Task: estimate the r²SCAN+rVV10 result for the band of the Si-N stretch of NH bonded to Hf and Si (mixed with the bend of NH bonded to Hf and Si; one mode per cell) at the reacting site after the step N-H* + HfCl4 → N-HfCl3* + HCl on a-Si₃N₄ with NH₂ and NH surface densities of 4.3 and 4.3 nm⁻² (cell covering 1.2 square nanometres) (remark: such values missed their lab check in r2SCAN+rVV10; one small patch, and a learned potential made the glass; the product may have lower forms).
Answer: harmonic frequency 873 cm⁻¹

Q: What does RPBE at r²SCAN's lattice give for a nearest-neighbor In(Ga)–Li(Ga) pair in GaN (charge -2, Cs symmetry, local vibrational mode: the highest of 9, mostly of atoms other than the defect's Li) (remark: may lie within the host's longitudinal optical band)?
A: The harmonic vibrational frequency is 749 cm⁻¹.